With DFT-r2SCAN, we obtain for soluble anhydrite (calcium sulfate) (P6222) a calculated bandgap energy of 6.5 eV. Calculations on La2Pt3GaSi4 (Ibam) with DFT-r2SCAN yield a magnetic moment of 0.0 Bohr magnetons per atom. With DFT-r2SCAN, we obtain for Ru in dilute solid solution in tetragonal Nb4N3 an E_sol(Ru) of 1.86 eV, an enthalpy of solution of Ru at saturation of 2.03 eV and a misfit volume of Ru of -2.8 Å^3. Calculations on Hg15Cd16RuO16Se16 (P1) with DFT-r2SCAN yield an average volume per atom of 21 Å³/atom. With r2SCAN, without spin-orbit coupling, over all directions, we obtain for Ag2InBSe4 (I-4) an effective mass of electrons of 0.13 m0. Calculations on Mg3ZnSe4 (Pmn21) with DFT-r2SCAN yield a hydrogenic donor binding energy of 56.7 meV, an orbit radius of a donor electron in the hydrogenic model of 17.3 Å and a static permittivity εs in the screened Coulomb potential of a point charge of 7.3. With DFT-r2SCAN, we obtain for the (001) surface plane of CuGa3As2Te2 (P-4m2) a surface energy γ of 0.4 J/m2. With DFT-r2SCAN, we obtain for CrB-type LaGa (Cmcm) (nonmagnetic calculation) a density ρ of 6.18 g/cm3, a cohesive energy Ec of 4.08 eV atom⁻¹ and a N(EF) of 0.67 per eV per atom. Calculations on BeSiP2 (I-42d) with DFT-r2SCAN yield a magnetic moment of 0.0 Bohr magnetons per atom. With DFT-r2SCAN, we obtain for YAlN2 (Pna21) a r2SCAN electronic dielectric constant of 5.37. Calculations on Sb3AsTe6 (Pmc21) with r2SCAN+rVV10 yield a density ρ of 6.11 g/cm3, an energy above the lowest-energy combination of other phases of 40 meV atom⁻¹ and a cohesive energy Ec of 2.70 eV atom⁻¹. Calculations on Sr2BN2F (Pnma) with DFT-HSE06 yield an E_f of -1.9 eV atom⁻¹.